DFT results

Formula	System	Functional	Remark	Result
amorphous indium gallium oxide with an atomic In:Ga ratio of 1:5	O atom (bonded to 1 In and 2 Ga; 3.20 Å from the defect) at interstitial H (charge +1; as a hydroxyl; nearest metals Ga at 2.4 Å, Ga at 2.5 Å, Ga at 2.6 Å, In at 2.8 Å and Ga at 2.8 Å)	DFT-r2SCAN	such values missed their lab check; a learned potential made the glass	quadrupole coupling C_Q of ¹⁷O 5.15 MHz; field-gradient asymmetry η 0.41
amorphous Ga-Zn oxide (Ga:Zn = 1:5)	O atom (bonded to 1 Ga and 3 Zn; 3.11 Å from the defect) at interstitial H (charge -1; as a hydroxyl; nearest metals Zn at 2.4 Å, Zn at 2.5 Å, Zn at 2.5 Å, Zn at 2.8 Å and Zn at 3.1 Å)	LAK on r²SCAN geometries	such values missed their lab check; a learned potential made the glass; it may ionize in a larger cell; metals trap two of the electrons, and in HSE06 such forms are almost never as stable as charge +1; the sign means little, as η is near 1	quadrupole coupling C_Q of ¹⁷O 1.62 MHz
amorphous In-Ga-Zn oxide (In:Ga:Zn = 1:3:6)	O atom (bonded to 1 In, 1 Ga and 1 Zn; 3.28 Å from the defect) at an O vacancy holding one H (charge -1; as H on metal; the missing O was bonded to 1 In, 1 Ga and 2 Zn; nearest metals Zn at 1.9 Å, Zn at 2.0 Å, Ga at 2.0 Å, In at 2.2 Å and Zn at 2.8 Å)	LAK on r²SCAN geometries	such values missed their lab check; a learned potential made the glass; it may ionize in a larger cell; metals trap two of the electrons, and in HSE06 such forms are almost never as stable as charge +1	quadrupole coupling C_Q of ¹⁷O 4.51 MHz
amorphous mixed oxide of indium, gallium and zinc in the atomic proportions 1:2:1	O atom (bonded to 3 Ga; 3.64 Å from the defect) at an O vacancy (charge +2; the missing O was bonded to 1 In and 2 Zn; nearest metals Zn at 2.0 Å, In at 2.0 Å, Zn at 2.1 Å, Ga at 3.5 Å and In at 3.7 Å)	DFT-r2SCAN	such values missed their lab check; a learned potential made the glass; includes a lasting rearrangement of the glass	quadrupole coupling C_Q of ¹⁷O 4.13 MHz; field-gradient asymmetry η 0.47
amorphous indium zinc oxide with an atomic In:Zn ratio of 1:1	O atom (bonded to 2 In and 1 Zn; to 3 In and 1 Zn without the defect; 3.99 Å from the defect) at an O vacancy (charge +2; the missing O was bonded to 3 In and 1 Zn; nearest metals Zn at 1.8 Å, In at 2.5 Å, In at 2.7 Å, In at 2.7 Å and Zn at 3.0 Å)	DFT-r2SCAN	such values missed their lab check; a learned potential made the glass; includes a lasting rearrangement of the glass	quadrupole coupling C_Q of ¹⁷O 5.18 MHz; field-gradient asymmetry η 0.33
amorphous In-Ga-Zn oxide (In:Ga:Zn = 3:2:1)	O atom (bonded to 3 Ga and 1 Zn; 3.20 Å from the defect) at interstitial H (charge +1; as a hydroxyl; nearest metals Zn at 2.4 Å, In at 2.6 Å, Zn at 2.8 Å, Ga at 3.2 Å and Ga at 3.4 Å)	LAK on r²SCAN geometries	such values missed their lab check; a learned potential made the glass	quadrupole coupling C_Q of ¹⁷O 4.06 MHz
In₂O₃ with an amorphous structure	O atom (bonded to 3 In at 2.11 Å), defect-free quenched configuration #6	HSE06 on r²SCAN geometries	such values missed their lab check; a learned potential made the glass	quadrupole coupling C_Q of ¹⁷O 6.29 MHz
amorphous gallium zinc oxide with an atomic Ga:Zn ratio of 1:1	O atom (bonded to 2 Ga and 1 Zn; 3.60 Å from the defect) at an O vacancy holding one H (charge +1; as H on metal; the missing O was bonded to 2 Ga and 1 Zn; nearest metals Ga at 1.6 Å, Ga at 2.0 Å, Zn at 2.5 Å, Zn at 3.1 Å and Zn at 3.3 Å)	DFT-r2SCAN	such values missed their lab check; a learned potential made the glass	quadrupole coupling C_Q of ¹⁷O 4.73 MHz; field-gradient asymmetry η 0.59
amorphous mixed oxide of indium, gallium and zinc in the atomic proportions 2:3:1	O atom (neighbours Ga at 1.93 Å (which has 4 O), In at 2.22 Å (6 O), Zn at 2.22 Å (4 O), In at 2.34 Å (6 O); 3.91 Å from the defect) at an O vacancy (charge +2; the missing O was bonded to 1 In and 2 Ga; nearest metals In at 1.9 Å, Ga at 2.5 Å, Ga at 2.6 Å, Ga at 3.0 Å and Ga at 3.3 Å)	DFT-r2SCAN	such values missed their lab check; a learned potential made the glass	quadrupole coupling C_Q of ¹⁷O 2.94 MHz; field-gradient asymmetry η 0.66
Ga₂O₃ with an amorphous structure	O atom (bonded to 3 Ga; 3.21 Å from the defect) at an O vacancy (charge +2; the missing O was bonded to 2 Ga; nearest metals Ga at 2.5 Å, Ga at 2.9 Å, Ga at 3.2 Å, Ga at 3.4 Å and Ga at 3.6 Å)	LAK on r²SCAN geometries	such values missed their lab check; a learned potential made the glass; includes a lasting rearrangement of the glass	quadrupole coupling C_Q of ¹⁷O 3.84 MHz
amorphous gallium zinc oxide with an atomic Ga:Zn ratio of 1:2	O atom (bonded to 1 Ga and 3 Zn; 2.84 Å from the defect) at an O vacancy with one H 2.4 Å away (charge -1; as H on metal; the missing O was bonded to 1 Ga and 3 Zn; the metals nearest to the vacant site are Zn at 1.6 Å, Ga at 1.8 Å, Zn at 2.0 Å, Zn at 2.5 Å and Zn at 3.5 Å)	HSE06 on r²SCAN geometries	such values missed their lab check; a learned potential made the glass; metals trap two of the electrons, and in HSE06 such forms are almost never as stable as charge +1	quadrupole coupling C_Q of ¹⁷O 3.43 MHz
amorphous In-Ga-Zn oxide (In:Ga:Zn = 1:1:2)	O atom (bonded to 2 In, 1 Ga and 1 Zn; 2.40 Å from the defect) at an O vacancy holding two H (charge +2; as one H on metal and a hydroxyl; the missing O was bonded to 1 In, 1 Ga and 2 Zn; nearest metals Zn at 2.0 Å, Zn at 2.0 Å, In at 2.2 Å, Ga at 2.4 Å and Zn at 3.4 Å)	LAK on r²SCAN geometries	such values missed their lab check; a learned potential made the glass	quadrupole coupling C_Q of ¹⁷O 3.98 MHz
amorphous In-Ga oxide (In:Ga = 1:2)	O atom (bonded to 1 In and 2 Ga at 1.83 to 2.09 Å), defect-free, quenched sample 4	HSE06 on r²SCAN geometries	such values missed their lab check; a learned potential made the glass	quadrupole coupling C_Q of ¹⁷O 5.00 MHz
amorphous mixed oxide of indium, gallium and zinc in the atomic proportions 1:4:1	O atom (bonded to 1 In and 2 Ga; 2.67 Å from the defect) at an O vacancy holding one H (charge +1; as H on metal; the missing O was bonded to 1 In and 2 Ga; nearest metals Ga at 2.0 Å, In at 2.1 Å, Ga at 2.2 Å, Ga at 3.1 Å and In at 3.6 Å)	HSE06 on r²SCAN geometries	such values missed their lab check; a learned potential made the glass	quadrupole coupling C_Q of ¹⁷O 5.13 MHz
amorphous indium gallium oxide with an atomic In:Ga ratio of 2:1	O atom (bonded to 4 In; 2.55 Å from the defect) at interstitial H (charge -1; as H on metal; nearest metals In at 1.8 Å, In at 2.0 Å, In at 3.0 Å, In at 3.4 Å and Ga at 3.5 Å)	LAK on r²SCAN geometries	such values missed their lab check; a learned potential made the glass; usually not the lowest form at this charge; includes a lasting rearrangement of the glass	quadrupole coupling C_Q of ¹⁷O 1.63 MHz
amorphous indium zinc oxide with an atomic In:Zn ratio of 2:1	O atom (bonded to 3 In and 1 Zn at 2.03 to 2.21 Å), defect-free quenched configuration #3	DFT-r2SCAN	such values missed their lab check; a learned potential made the glass	quadrupole coupling C_Q of ¹⁷O -2.36 MHz; field-gradient asymmetry η 0.81